- BaSr4O5 in C2/m: PBEsol+D3 (remark: doubtful) electron effective mass 0.50 m_0
- S in Cmcm, at 6 GPa: TASK electron effective mass 0.48 m_0
- SrYF5 in P4/mmm: vdW-DF3-opt2 electron effective mass 0.81 m_0
- LiRhSi2O6 in R3: hybrid DFT (HSE06) electron effective mass 2.33 m_0
- ZnSe in R3m, +1% biaxial strain in the (0001) plane: DFT-PBEsol electron effective mass 0.09 m_0 [experimental value: unstrained ZnSe (F-43m): electron mass 0.1451 m_e (polaron mass, cyclotron resonance)]
- silver thallium zirconium sulfide Ag3TlZrS4 in P-43m, +1% biaxial strain parallel to (001), zero out-of-plane strain: DFT-PBEsol (remark: doubtful) electron effective mass 0.61 m_0
- vacancy-ordered double perovskite Rb2SeBr6 in Fm-3m: TASK electron effective mass 0.57 m_0
- C4H5NO4Te in P-1: rVV10 (remark: doubtful) electron effective mass 1.94 m_0
- Zn2PAs3 in Cmc21: DFT-PBEsol electron effective mass 0.35 m_0
- CH7F5N6O2S in P-1, at 2 GPa: mBEEF electron effective mass 7.28 m_0
- ZnIn4P4Se in R3m, +2.4% biaxial strain parallel to (0001), zero out-of-plane strain: DFT (LDA) (remark: doubtful: the gap is so narrow that the bands may be inverted) electron effective mass 0.03 m_0
- Rb4Te3Se in Pm, biaxially strained by -3% in the (001) plane: DFT-PBEsol electron effective mass 0.77 m_0
- ScHTeSe in Cmc21: r²SCAN+D3(BJ) electron effective mass 0.57 m_0
- Au2Al2SeS3 in C2: PBEsol+D3 electron effective mass 0.28 m_0
- cobalt iodide CoI3 in C2/m: DFT (LDA) (remark: doubtful) electron effective mass 0.96 m_0
- InB6Sb7 in R3: SCAN+rVV10 electron effective mass 0.31 m_0